Calculated properties

According to CCSD(T)//ωB97X-D3(BJ), the gas-phase reaction e + SiH(NH2)2 → Si(NH2)2 + H⁺ + 2e (remark: not checked against measurements) has a thermochemical threshold energy at 0 K of 15.28 eV.

At the B2GP-PLYP-D3(BJ)//ωB97X-D3(BJ) level, the gas-phase dissociative electron attachment e⁻ + SiCl2(PMe3) → SiCl2⁻ + PMe3 (remark: not checked against measurements) shows a thermochemical threshold energy at 0 K of 0.01 eV.

According to ωB97M-V//ωB97X-D3(BJ), the gas-phase dissociative ionization e⁻ + HfMeCl2 → HfCl2⁺ + CH3 + 2 e⁻ (remark: not checked against measurements) has a thermochemical threshold energy at 0 K of 10.70 eV.

According to B2GP-PLYP-D3(BJ)//ωB97X-D3(BJ), the gas-phase dissociative ionization e⁻ + WO2Me2 → W(O)Me2⁺ + O + 2 e⁻ (remark: not checked against measurements) has a thermochemical threshold energy at 0 K of 15.12 eV.

According to B2GP-PLYP-D3(BJ)//ωB97X-D3(BJ), the gas-phase ion-pair formation e⁻ + NtBu → (CH3)2CN⁺ (rearranged) + CH3⁻ + e⁻ (parent molecule: tert-butylnitrene) (remark: not checked against measurements) has a thermochemical threshold energy at 0 K of 6.85 eV.

According to PBE0-D3(BJ)//ωB97X-D3(BJ), the electron-induced heterolysis ZrCl(OH) → ZrCl⁺ + OH⁻ in the gas phase (remark: not checked against measurements; a ground state's spin is unsure) has a thermochemical threshold energy at 0 K of 10.55 eV.

At the CCSD(T)//ωB97X-D3(BJ) level, the gas-phase dissociative electron attachment e⁻ + CoH(CO)3 → Co(CO)3⁻ + H (remark: not checked against measurements; some of this molecule's thresholds have a large triples correction) shows a thermochemical threshold energy at 0 K of 0.44 eV.

According to PBE0-D3(BJ)//ωB97X-D3(BJ), dissociative electron ionisation of an isolated PF4 molecule into PF3⁺, atomic fluorine and 2 outgoing electrons (remark: not checked against measurements) has a thermochemical threshold energy at 0 K of 13.65 eV.

According to ωB97M-V//ωB97X-D3(BJ), the gas-phase ion-pair formation e⁻ + NbO2(OH) → NbO2⁺ + OH⁻ + e⁻ (remark: not checked against measurements) has a thermochemical threshold energy at 0 K of 11.06 eV.

At the B2GP-PLYP-D3(BJ)//ωB97X-D3(BJ) level, the ReCl2 + O⁻ channel of DEA to gaseous ReOCl2 (remark: not checked against measurements) shows a thermochemical threshold energy at 0 K of 5.45 eV.

At the r2SCAN-D4//ωB97X-D3(BJ) level, the gas-phase dissociative electron attachment e⁻ + HfF(OH)3 → Hf(OH)3⁻ + F (remark: not checked against measurements) shows a thermochemical threshold energy at 0 K of 6.55 eV.

At the PBE0-D3(BJ)//ωB97X-D3(BJ) level, the dissociative (e,2e) ionization of gas-phase V(OH) to OH⁺ and neutral V (remark: not checked against measurements; a ground state's spin is unsure) shows a thermochemical threshold energy at 0 K of 17.67 eV.